Crystal	Symmetry	System	Method	Bulk modulus B [GPa]	measured
GdCo2Ni2B4	P42mc	-	r²SCAN	222	-
ScCo2Si2	P4/nmm	-	r²SCAN	173	-
SrCeF6	Amm2	-	r2SCAN+rVV10	81	-
TiSi	Cmmm	-	r²SCAN	139	-
LuPt2	Fd-3m	-	r²SCAN	189	-
K2Tl2Al3F13	P21/m	-	r2SCAN+rVV10	34	-
Lu2Ni2Pb	P4/mbm	no spin	r²SCAN	94	-
Ba4Mo9S22	P-1	-	r2SCAN+rVV10	51	-
Cs2LiIr(CN)6	Fm-3m	-	r2SCAN+rVV10	32	-
Bi2SnSe4	R-3m	-	r2SCAN+rVV10	37	-
Ge3O4F4	P21	-	r2SCAN+rVV10	47	-
YCoTe	F-43m	-	r²SCAN	105	-
Y3MgB5	R-3m	-	r²SCAN	107	-
CoFeSe4	P2/m	-	r²SCAN	109	-
BaZn2Al2	I4/mmm	-	r²SCAN	53	-
MgV2B6	R-3m	-	r²SCAN	244	-
La2Pt3Pb2Bi2	P-4m2	-	r2SCAN+rVV10	86	-
ScZrTaB6	R3m	-	r²SCAN	254	-
LuCoGa5	P4/mmm	-	r²SCAN	101	-
Tl2PdSe2	Pbam	-	r²SCAN	40	-
GdFeB2	Pnma	-	r²SCAN	147	-
GdScTa2B6	Pmn21	-	r²SCAN	202	-
PaF5	I4/m	-	r2SCAN+rVV10	31	-
ZrRuGa	P-62m	-	PBE	156	-
CdSe2O5	C2/c	-	r2SCAN+rVV10	44	-
B1 LiBr	-	without spin polarization	r²SCAN	28	LiBr (NaCl structure, Fm-3m): bulk modulus = 23.8 GPa (298 K, adiabatic)
Sc3Os3BeSi2	P-62m	-	r²SCAN	183	-
Re2Co2BeSi	Cmcm	-	r²SCAN	317	-
LaCuBi2	P4/nmm	-	r²SCAN	62	-
Ta3Os	Pm-3n	-	r²SCAN	262	-
TiTaO4	Cmmm	without spin polarization	PBE	211	-
KNb4O6	P4/mmm	-	PBE	181	-